DFT results

compound, symmetry, functional, largest spin moment on one atom [μB], lab value
Ag1 O1 Se1 V1, Pmm2, hybrid DFT (HSE06), 1.894, -
monoclinic CrCl3, -, SCAN, 2.726, "CrCl3 (hexagonal): ordered moment 2.7 μB (for Cr, neutron diffraction)"